Computed values

compound; system; method; remark; shortest distance from the central silver atom to a ligand fluorine atom [angstrom]; maximum Ag–F distance (central atom to ligand) [angstrom]; bond angle ∠(F–Ag–F) [deg]
gaseous AgF2⁺; triplet, cation of: silver difluoride; ωB97X-D3(BJ); a ground state's spin is unsure; 1.933; 2.354; 180